First-principles data

r2SCAN+rVV10 predicts that AgCo4Se8 (space group F-43m) has a calculated bandgap energy of 0.00 eV.
DFT-HSE06 gives GaCaI3 (space group C2/m) a calculated bandgap energy of 3.73 eV.
DFT-HSE06 predicts that the (11-20) MoNbN surface (space group P3m1) (7.7 Å film) has a calculated bandgap energy of 0.00 eV.
DFT-HSE06 gives CaO2 (calcium dioxide) (space group Immm) a calculated bandgap energy of 4.25 eV.
r2SCAN+SOC predicts that the (110) surface of IrPt8 (space group I4/mmm) (11.7 Å film) has a calculated bandgap energy of 0.00 eV.
DD-PBE0 gives TeP2O6F2 (space group P-3) a calculated bandgap energy of 6.53 eV.
DFT-r2SCAN gives the (100) surface of Na2AgAsS4 (space group I-4) (7.0 Å film) a calculated bandgap energy of 2.16 eV.
DFT-HSE06 gives the (100) surface of LaAg4Al2 (space group I4/mmm) (7.0 Å film) a calculated bandgap energy of 0.00 eV.